Calculated properties

compound, symmetry, system, method, remark, result
C4H5AgN4S2, P-1, holes, r2SCAN+SOC, "The holes are so heavy that they may hop rather than move in bands, which the calculation assumes", Seebeck coefficient at 300 K (doping 1e+18 per cm³) 681 μV/K; Seebeck coefficient at 300 K (doping 1e+19 per cm³) 483 μV/K; Seebeck coefficient at 300 K (doping 1e+20 per cm³) 285 μV/K; Seebeck coefficient at 300 K (doping 1e+21 per cm³) 88 μV/K
tetragonal BaMgGe, #129, -, DFT (r2SCAN), -, mean linear thermal expansion at 300 K 16.4 ppm/K; mean linear thermal expansion from 300 to 1000 K 16.8 ppm/K; fully quasi harmonic thermal expansion at 300 K 17.6 ppm/K; mean Gruneisen parameter at 300 K 1.22; thermal pressure at 300 K 1.7 MPa/K; zero point swelling 0.48 % of volume
tetragonal Ti6Ga2N, #123, -, DFT (r2SCAN), has imaginary modes; without LO-TO splitting, highest zone-center phonon 643 cm-1
rhombohedral thulium(III) sulfide, #167, free holes, r2SCAN+SOC, -, "highest power factor over relaxation time (with a coefficient of at least 100 microvolt per K, 300 K) 7.1 ×10¹⁰ W/(m K² s)"
Pd2AuF6, C2/m, -, r2SCAN+rVV10 and HSE06, -, strongest infrared line 517 cm-1; strongest infrared line's intensity 977 km/mol; total infrared intensity 1855 km/mol; highest polar longitudinal frequency 598 cm-1
double perovskite strontium magnesium molybdate, #87, -, hybrid DFT (HSE06), -, electronic permittivity 4.16; refractive index 2.04; birefringence 0.007; reflectance below the gap 0.117; electronic polarisability 15.1 Å³ per formula unit
monoclinic ordered ZnSnSb1.5As0.5, #5, T = 600 K, r2SCAN+rVV10, -, median free path (heat carriers) 86 nm; median speed (heat carriers) 2.1 km/s; median lifetime (heat carriers) 42 ps
orthorhombic Ba4InSbO8, #65, -, DFT (r2SCAN), -, highest mode slope 10.1 cm-1/GPa; highest mode Gruneisen parameter 1.49; least Gruneisen parameter of modes from 50 cm-1 0.21; bulk modulus 105 GPa